Computed values

## WSTe/WSeS heterobilayer
r2SCAN+rVV10 with HSE06 band edges results
remark: this method failed a lab check: barrier for holes
ΔEv (WSeS relative to WSTe): -1.22 eV